First-principles data

K3MgCuBiO6 in C2 was studied in HSE06, where its density equals 5.179 g cm⁻³, its average nearest-neighbor distance equals 2.210 Å, its lattice constant a equals 5.464 Å, its cell length b equals 9.875 Å, its unit-cell parameter c equals 6.299 Å and its β (conventional cell) equals 105.7 degrees. Within r2SCAN+rVV10, NiCo4 in I4/m is found to have a density of states within about 0.4 eV of the Fermi energy of 0.891 states/eV per atom, a spin polarization near the Fermi level of -69.10 % and a largest atomic spin magnetic moment of 1.930 Bohr magnetons. Zr2AuCu in No. 123 was studied in HISS, where its mean magnitude of the group velocity on the Fermi surface equals 3.068 10⁵ m/s. Within r2SCAN, Ga2AlBAs4 in I-42m is found to have a directionally averaged hole effective mass (harmonic mean) of 0.186 m_e. PbSi4C5 in No. 160 was studied in r2SCAN (remark: doubtful: the gap is so narrow that the bands may be inverted), where its electron band mass equals 0.32 m_e. Within Stillinger-Weber (force field), zinc-blende ZnS in F-43m (+1% biaxial strain in the (110) plane) is found to have an elastic strain energy of 1.176 meV/atom and an average in-plane stress (tensile positive) of 0.947 GPa. Within PET-OMAD-S (machine-learned potential), HfPt2Ga in P63/mmc (-0.75% biaxial strain in the (11-20) plane) is found to have an atomic volume of 17 Å³ per atom. Within HSE06, ordered GaP0.2As0.6Sb0.2 in No. 160 (+2.25% axial strain in the [11-20] direction) is found to have a calculated Eg (direct) of 0.268 eV. Ni4Au in No. 12 was studied in r2SCAN, where its density of states within about 0.2 eV of the Fermi energy equals 1.142 states/eV per atom, its spin polarization near the Fermi level equals -74.80 % and its largest atomic spin magnetic moment equals 0.829 Bohr magnetons. Within HSE06, LuAl in No. 221 (-0.8% axial strain in the [001] direction) is found to have a calculated E_gap of 0.0 eV. Within r2SCAN, RbOsF6 in No. 166 is found to have an electron band mass of 5.50 m_e. Ta2Ti3Mn in No. 166 was studied in r2SCAN, where its atomic volume equals 16 Å³ per atom. ordered Cd0.8Hg0.2Se0.2Te0.8 in No. 82 ([110] axis strained by +2.4%, remaining dimensions unchanged) was studied in r2SCAN0+SOC, where its calculated Eg (direct) equals 1.680 eV, its elastic strain energy equals 3.866 meV/atom and its uniaxial tensile stress (negative in compression) equals 1.531 GPa. ordered Hg0.4Zn0.6S0.4Te0.6 in No. 160 (under biaxial strain of -0.5% in the (10-10) plane) was studied in PBEsol, where its wavenumber of the lowest-lying optical phonon at the Brillouin zone centre (negative if imaginary) equals 18.49 cm⁻¹. Within r2SCAN, SrZn2Cl6 in No. 12 (remark: doubtful) is found to have a directionally averaged hole effective mass (harmonic mean) of 2.126 m_e. Mg2Pb3S3Se2 in R-3m was studied in PBEsol, where its electron band mass equals 0.27 m_e. Within HSE06, LaSnN in P4/nmm is found to have a wavenumber of the lowest-lying optical phonon at the Brillouin zone centre (negative if imaginary) of 20.19 cm⁻¹. ordered Mg0.5Cd0.25Zn0.25Se in No. 160 was studied in PBEsol (remark: without LO-TO splitting), where its top zone-centre optical mode equals 316 cm⁻¹. Within r2SCAN, Ta2W2Cu in No. 12 (at the lattice parameters of Ta2W2Mo) is found to have an average nearest-neighbor distance of 2.733 Å and an average distance from the Cu site to its 8 nearest neighbors of 2.784 Å. Sr3Lu4O9 in R32 was studied in MACE-MPA-0+D3(BJ) (machine-learned potential), where its ΔHf equals -3.5 eV atom⁻¹. Within r2SCAN, A15 Ta3Au ([001] axis strained by +1%, remaining dimensions unchanged) is found to have an average nearest-neighbor distance of 2.686 Å, a shortest bond length from Au to its first coordination sphere of 2.914 Å and a maximum first-shell bond length around gold of 2.935 Å. Ga3Al2P2Bi3 in No. 160 was studied in PET-MAD-S 1.6 (machine-learned potential) (remark: without LO-TO splitting), where its top zone-centre optical mode equals 405 cm⁻¹. KLa2NbO6 in C2/m (+1.5% biaxial strain in the (010) plane) was studied in evGW0@r2SCAN, where its calculated Eg (direct) equals 5.875 eV. Within r2SCAN+rVV10, Cs2KNaOAt2 in No. 71 (remark: doubtful: the cell and its end members may not have kept one structure) is found to have a mixing enthalpy with respect to I4/mmm Cs2Na2OAt2 and I4/mmm Cs2K2OAt2 of -1.307 meV/atom.